Task: estimate the HSE06 on r²SCAN geometries result for an O atom (bonded to 3 In and 1 Zn; 3.27 Å from the defect) at interstitial H (charge -1; as H on metal; nearest metals Zn at 1.6 Å, In at 1.8 Å, In at 3.4 Å, In at 3.4 Å and Zn at 3.4 Å) in InGaZnO₄ (amorphous, quench rate = 3 K/ps) (remark: such values missed their lab check; a learned potential made the glass; usually not the lowest form at this charge; includes a lasting rearrangement of the glass).
Answer: C_Q (e²qQ/h) of ¹⁷O 2.32 MHz